DFT results

* TlSe-type GaInSe2 (space group I4/mcm, tetragonal), uniaxial strain ε = +1.6% along [110]: PET-OMAD-S (machine-learned potential) cell volume per atom 24.8 A^3/atom